r²SCAN gives Zr2NiCu3Si4 (P-4m2) a ρλ figure of merit along the worst transport axis of 17.7 ×10⁻¹⁶ Ω m².
r²SCAN predicts that AsCu2P3Si2 (C2, monoclinic) has a ρλ figure of merit along the worst transport axis of 19.2 ×10⁻¹⁶ Ω m².
r2SCAN+rVV10 gives Bi2ScSr (R-3m, rhombohedral) a ρλ figure of merit along the worst transport axis of 37.5 ×10⁻¹⁶ Ω m².
r²SCAN gives CuPtSb (Cmce, orthorhombic) a ρλ figure of merit along the worst transport axis of 30.0 ×10⁻¹⁶ Ω m².
r²SCAN predicts that Ca4Cu2Ga3 (C2/m, monoclinic) has a ρλ figure of merit along the worst transport axis of 28.8 ×10⁻¹⁶ Ω m².
r²SCAN gives Ni4Si (I4/m, tetragonal) a ρλ figure of merit along the worst transport axis of 8.84 ×10⁻¹⁶ Ω m².
r2SCAN+rVV10 predicts that Sb3Se2 (R-3m, rhombohedral) has a ρλ figure of merit along the worst transport axis of 17.4 ×10⁻¹⁶ Ω m².
r²SCAN gives CoCuMg (Imma, orthorhombic) a ρλ figure of merit along the worst transport axis of 39.7 ×10⁻¹⁶ Ω m².